- amorphous GaZnO_x (Ga/Zn = 2/1), Ga atom (bonded to 4 O; 3.33 Å from the defect) at interstitial H (charge -1; as H on metal; nearest metals Ga at 1.6 Å, Zn at 2.5 Å, Zn at 3.0 Å, Zn at 3.1 Å and Zn at 3.2 Å): LAK on r²SCAN geometries (remark: such values missed their lab check; a learned potential made the glass; usually not the lowest form at this charge) nuclear quadrupole coupling constant C_Q of ⁷¹Ga -14.9 MHz
- amorphous InGaO_x (In/Ga = 1/2), Ga atom (bonded to 4 O; to 5 O without the defect; 2.52 Å from the defect) at an O vacancy (charge +2; the missing O was bonded to 1 In and 2 Ga; nearest metals In at 2.4 Å, Ga at 2.5 Å, Ga at 2.6 Å, Ga at 2.8 Å and Ga at 3.2 Å): DFT-r2SCAN (remark: such values missed their lab check; a learned potential made the glass; includes a lasting rearrangement of the glass) nuclear quadrupole coupling constant C_Q of ⁷¹Ga 23.9 MHz, quadrupolar asymmetry 0.45
- amorphous GaZnO_x (Ga/Zn = 1/1), Ga atom (bonded to 5 O; 3.92 Å from the defect) at interstitial H (charge +1; as a hydroxyl; nearest metals Zn at 2.3 Å, Zn at 2.4 Å, Zn at 2.4 Å, Zn at 2.6 Å and Ga at 3.6 Å): LAK on r²SCAN geometries (remark: such values missed their lab check; a learned potential made the glass) nuclear quadrupole coupling constant C_Q of ⁷¹Ga -17.3 MHz
- amorphous Ga-Zn oxide (Ga:Zn = 5:1), Ga atom (bonded to 5 O; 3.57 Å from the defect) at interstitial H (charge -1; as H on metal; nearest metals Ga at 1.5 Å, Zn at 2.1 Å, Ga at 2.5 Å, Ga at 2.8 Å and Ga at 2.9 Å): LAK on r²SCAN geometries (remark: such values missed their lab check; a learned potential made the glass; usually not the lowest form at this charge) nuclear quadrupole coupling constant C_Q of ⁷¹Ga -17.7 MHz
- amorphous In-Ga oxide (In:Ga = 1:5), Ga atom (bonded to 4 O at 1.82 to 2.00 Å), defect-free, quenched sample 5: r²SCAN with semicore states (remark: such values missed their lab check; a learned potential made the glass) nuclear quadrupole coupling constant C_Q of ⁷¹Ga 31.9 MHz
- In-Ga-Zn oxide (amorphous, 1:4:1 metal atomic ratio), Ga atom (bonded to 4 O at 1.78 to 1.94 Å), quenched sample no. 6, free of defects: r²SCAN with semicore states (remark: such values missed their lab check; a learned potential made the glass) nuclear quadrupole coupling constant C_Q of ⁷¹Ga 26.5 MHz